Cs2MnP2O7 (Pnma): theory against experiment

### Density
| source | value | notes |
|---|---|---|
| r2SCAN+U | 3.76 g/cm³ | calculated |
| measured | 3.775 g/cm³ | calculated from X-ray cell |